First-principles data

InGa3Sb3As (space group #160), -2% uniaxial strain parallel to [11-20] by vdW-DF2 → E_strained − E_unstrained 2.380 meV/atom, uniaxial stress σ (positive in tension) -1.131 GPa
MgGaSiN3 (space group #9), -1% (001) biaxial strain by r2SCAN meta-GGA → computed energy gap 4.20 eV
KLaS2 (space group #166) by HSE06 hybrid DFT → electron effective mass 0.62 m_e
SrCaFeGeO6 (space group P42/mmc) by TM → average DOS within approximately ±0.4 eV of the Fermi level 0.201 states/eV per atom, spin polarization near E_F -5.82 %, highest spin magnetic moment among all atomic sites 3.218 μ_B